First-principles data

| Crystal | Space group | System | Functional | Remark | Result |
|---|---|---|---|---|---|
| MgZnSeS | R3m | Al on Mg's site | r2SCAN with HSE06 band edges | - | (+/0) thermodynamic transition level above the valence band edge 2.98 eV; (+/0) thermodynamic transition level below the conduction band edge 0.04 eV |
| NbAgRb₂S₄ | Fddd, no. 70 | Hᵢ center | r2SCAN+rVV10 with HSE06 band edges | - | spectral width of the emission at room temperature (h⁺ capture, initial q = 0) 0.39 eV |
| CaNi4B | P6/mmm | (10-11) surface, ending in half a plane of Ca over Ni | DFT-r2SCAN | - | E_vac − EF 3.59 eV |
| Hg₃Te₂Cl₂ | I2₁3, no. 199 | v_Cl⁰ center, Cl-rich limit | r2SCAN+rVV10 | - | formation enthalpy 2.53 eV |
| monoclinic hafnium dioxide | - | Al_Hf–Nb_Hf complex | DFT-r2SCAN | - | (+/0) thermodynamic transition level above the valence band edge -0.01 eV; (0/−) thermodynamic transition level above the valence band edge 3.48 eV; (−/2−) thermodynamic transition level above the valence band edge 3.94 eV |
| cubic Hf3N4 | I-43d | interstitial N | r2SCAN with HSE06 band edges | - | luminescence band width at room temperature for capture of an electron by the defect with charge 0 0.53 eV |
| In6S7 | P21/m | S vacancy, site 2e at 0.24 0.25 0.23, in the growth that favours it most | r2SCAN with HSE06 band edges | further charges may be stable | formation energy with the Fermi level at midgap 1.29 eV |
| CoWP | Pnma, no. 62 | single aluminum impurity atom | DFT-r2SCAN | it replaces W; with a chemical potential of 0.0 eV for the replaced atom | heat of solution ΔH_sol from the pure element 0.15 eV |
| ZnSi₀.₅Ge₀.₅N₂ | Pna2₁, no. 33 | substitutionally disordered alloy | DFT-r2SCAN | - | avg. NN spacing (Si–N) 1.75 angstrom; avg. NN spacing (Ge–N) 1.85 angstrom |
| CdCuAgGeSe₄(101) slab | I-4, no. 82 | half a plane of Cd termination above Se | r2SCAN+rVV10 | - | mean specific surface energy 0.55 J m⁻²; tensile surface stress averaged over both faces and all in-plane directions -0.1 N/m |
| spinel Cu₂GeO₄(110) slab | - | half a plane of Cu₂O₄ termination above Ge, Cu₂O₄, Ge, Cu₂O₄, Ge and Cu₂O₄ | DFT-r2SCAN | - | mean specific surface energy 1.21 J m⁻²; position of filled surface states above the valence band edge 0.50 eV; unoccupied surface-state position below the conduction band edge 0.60 eV; tensile surface stress averaged over both faces and all in-plane directions 1.9 N/m |
| Ga2VBr2Cl6 | P-3 | - | DFT-HSE06 | - | calculated single-layer band gap 4.15 eV |
| La₃SbS₆ | Cmc2₁, no. 36 | S_Sb center | r2SCAN+rVV10 with HSE06 band edges | further charges may be stable | number of unpaired electrons (q = 0) 1; number of unpaired electrons (q = -1) 0.00 |
| Sc₄Ba₃O₉(01-12) slab | R-3m, no. 166 | half a plane of BaO termination above O, from the bulk band edges | DFT-r2SCAN | - | IP 4.37 eV |
| baddeleyite-type titania | - | Liᵢ center | DFT-HSE06 | further charges may be stable | (+/0) thermodynamic transition level above the valence band edge 3.37 eV; (+/0) thermodynamic transition level below the conduction band edge 0.47 eV |
| monoclinic ZrO2 | P21/c | Mg on Zr's site next to Si on Zr's site | DFT-HSE06 | the host may rearrange around Mg_Zr–Si_Zr(0) | Eb for neutral pair from neutral constituents (energy released on pairing) 1.02 eV |
| ZnMn2S4 | Fd-3m | (110) surface, ending in half a plane of S over Mn | DFT-r2SCAN | - | E_vac − EF 5.06 eV |
| PdBa₆P₂ | C2/m, no. 12 | - | r2SCAN+rVV10 | - | exfoliation energy (E_exf) 35.8 meV Å⁻²; E_exf per atom 222 meV/atom; density of states D(EF) of the free-standing layer 0.86 per eV per atom; single-layer work function Φ 2.77 eV; net magnetic moment of the monolayer 1.68 μB per formula unit |
| Co8Pt3 | C2/m | (010) surface, ending in Co8Pt3 over Co8Pt3 | DFT-r2SCAN | - | displacement of surface cobalt atoms away from the middle of the slab -0.07 angstrom; displacement of surface platinum atoms away from the middle of the slab 0.02 angstrom |
| BeMgSe₂ | I-42d, no. 122 | Hᵢ center | DD-RSH-CAM | - | (+/−) thermodynamic transition level above the valence band edge 2.19 eV; (+/−) thermodynamic transition level below the conduction band edge 2.09 eV |
| AlTi₂C MAX phase | - | single bismuth impurity atom | DFT-r2SCAN | it replaces Al; with a chemical potential of -0.83 eV for the replaced atom | heat of solution ΔH_sol from the pure element -0.91 eV |
| SrMg5Ga2 | Immm | (100) surface, ending in SrMg5Ga2 over SrMg5Ga2 | DFT-r2SCAN | - | isotropic surface stress f (tensile positive) -0.3 N/m |
| C₆H₄N₄O₃Zn | P2₁/c, no. 14 | - | DFT-HSE06 | - | calculated single-layer band gap 4.17 eV |
| W₈Sn₅O₂₂ | P6₃/m, no. 176 | v_W center, 12i Wyckoff site with reduced coordinates (0.06, 0.22, 0.56) | r2SCAN with HSE06 band edges | further charges may be stable | (−/2−) thermodynamic transition level above the valence band edge 1.41 eV; (−/2−) thermodynamic transition level below the conduction band edge 0.95 eV; (2−/3−) thermodynamic transition level above the valence band edge 1.73 eV; (2−/3−) thermodynamic transition level below the conduction band edge 0.63 eV; (3−/4−) thermodynamic transition level above the valence band edge 1.92 eV; (3−/4−) thermodynamic transition level below the conduction band edge 0.44 eV |
| cubic scandium(III) oxide | - | N_O–v_O complex | DFT-r2SCAN | N_O–v_O(+6) may not be converged | metastable (6+/5+) thermodynamic transition level above the valence band edge 0.20 eV |
| ScSe₂H | Pmn2₁, no. 31 | - | DFT-HSE06 | - | calculated single-layer band gap 1.75 eV |
| alpha'-distrontium silicate(001) slab | - | Sr termination above 2 O, from the bulk band edges | DFT-HSE06 | - | CBM depth below vacuum -1.01 eV |
| VTaO₅ | P4/n, no. 85 | - | DFT-r2SCAN | - | nearest-neighbour bond length d(V–O) 1.71 angstrom; nearest-neighbour bond length d(Ta–O) 1.82 angstrom |
| Mg₃BaSiN₄ | I4₁/a, no. 88 | - | DFT-r2SCAN | - | energy above the convex hull 0.0 meV/atom; E_coh 4.58 eV/atom; theoretical density 4.16 g/cm^3 |
| MgP₂ | P4₃2₁2, no. 96 | v_P center, Wyckoff 8b, (x, y, z) = (0.02, 0.02, 0.63) | r2SCAN with HSE06 band edges | - | spectral width of the emission at room temperature (h⁺ capture, initial q = 0) 0.44 eV |
| magnesium tin nitride(010) slab | Pna2₁, no. 33 | MgSnN₂ termination above MgSnN₂, pattern: 2 of 2 that end so, from the bulk band edges | DFT-r2SCAN | - | CBM depth below vacuum 4.01 eV |
| NbCuS₃ | Pnma, no. 62 | Eu_Cu center, at the allowed chemical potentials that minimize its formation energy | r2SCAN with HSE06 band edges | further charges may be stable | E_f(q = +1, EF = E_VBM) 0.06 eV |